Simulation summary

r2SCAN+U run on Li2TlMnCl8 (space group P-1) finished: VBM-referenced center of mass of the occupied Cl 3p partial DOS = -1.62 eV